formula, system, theory, remark, result
(2×1)-reconstructed Si(100) with each dimer capped by one NH2 and one H (NH2 groups all on the same side of the row), "reaction Si-H* + SiMe3(NMe2) → Si-NMe2* + SiHMe3 (SiMe3(NMe2) = (dimethylamino)trimethylsilane), 1.18 nm² surface unit cell", HSE06-D3(BJ)//r2SCAN+rVV10, r2SCAN+rVV10 missed its lab check on barriers; a higher saddle may lie on the way; an unconfirmed saddle, ΔE‡ (from the adsorbed state) 1.45 eV; saddle-point energy relative to the isolated reactants 0.84 eV
α-cristobalite SiO2(101) with 4.9 single silanols per nm², "reaction O-H* + W(NtBu)2(NMe2)2 → O-W(NtBu)2(NMe2)* + HNMe2 (first ligand exchange), 1.63 nm² cell", rev-vdW-DF2//r2SCAN+rVV10, r2SCAN+rVV10 missed its lab check on barriers, transition-state energy relative to the adsorbed state 0.13 eV; energy of the transition state above the separated reactants -0.94 eV; reverse barrier from the adsorbed products 0.56 eV; overall energy barrier including desorption (largest rise from any state to a later one) 0.49 eV